First-principles data

CaLaAgS3 in No. 63 / r2SCAN / d_NN(Ag–S) 2.50 Å / d_NN(Ca–S) 2.87 Å / d_NN(La–S) 2.89 Å
Cu5InSi in No. 123 / r2SCAN / silicon 3p occupation number per atom 3.5 / normalized first moment of the occupied Si 3p projected density of states about E_F -4.06 eV
Ca3Pd4Si2 in No. 12 / r2SCAN / plasma frequency ω_p 4.10 eV / √⟨v_F²⟩ 5.94 ×10⁵ m/s / λ × ρ_0 19.7 ×10⁻¹⁶ Ω m² / minimum unscreened plasma frequency 1.50 eV / largest intraband plasma frequency 6.10 eV / ρλ along the most favorable axis 10.2 ×10⁻¹⁶ Ω m²
MgPd6Cu in No. 123 / r2SCAN / avg. Bader charge (Mg) 1.62 e / avg. Bader charge (Pd) -0.32 e / avg. Bader charge (Cu) 0.32 e